* double perovskite La2NiRuO6(010), slab thickness = 5.6 Å: DFT (PBEsol) (remark: doubtful) CBM depth below vacuum 3.96 eV
* ZnHfN2 (R-3m): DFT (PBEsol) formation energy from the elements -1.02 eV per atom
* Ag2TcI6 (R-3), neutral lithium interstitial (Li_i), 36-atom cell, chemical potentials of the pure elements: optB88-vdW (remark: doubtful: it includes the strain energy of another functional's geometry) energy of formation -1.90 eV
* Rb2PdF2Cl2 (Cmmm), Se substituting for Cl, 1 in 8: DFT (PBEsol) (remark: doubtful) calculated maximum bandgap in the neighbourhood of the Fermi energy 0.572 eV
* InSnBr3 (R3c), (11-20) surface, 15.9 Å film: DFT (PBEsol) mean NN distance 2.849 Å, film thickness measured between the outermost atomic centers 14.24 Å, smallest interatomic separation 2.661 Å
* YBiO2I2 (P4mm), atomically thin sheet, number of layers: 3: r2SCAN+rVV10 (remark: doubtful) ionisation energy 6.48 eV
* AgCdAlTe3 (Cm), (010) surface, 11.1 Å film: DFT (PBEsol) ionisation energy 5.20 eV
* CaGa4 (I4/mmm), strontium on the calcium site (Sr_Ca), substituted fraction x = 1/9: r2SCAN meta-GGA unit-cell parameter a 4.331 Å, c-axis length 10.65 Å, average bond length at the dopant site (16 nearest neighbors) 3.384 Å, relative variation of the volume per atom 0.654 %
* TiS (P6_3/mmc), platinum on the titanium site (Pt_Ti), substituted fraction x = 1/18: MS0 (remark: doubtful: it includes the strain energy of another functional's geometry) substitutional energy 3.51 eV
* Re2Pd5Cu (I4/mmm): BEEF-vdW D(E) averaged from about 0.4 eV below to about 0.4 eV above E_F 1.154 states/eV per atom, spin polarization around the Fermi energy -6.09 %, maximum site-projected spin moment 1.517 μB
* TiNb2Si6 (C222): HSE06 hybrid DFT D(E) averaged from about 0.2 eV below to about 0.2 eV above E_F 0.203 states/eV per atom
* Cs4Re6Se13 (C2/c), osmium on the rhenium site (Os_Re) (site 2 of 3), substituted fraction x = 1/12: DFT-LDA total spin magnetic moment of the cell 1 μB, maximum site-projected spin moment 0.161 μB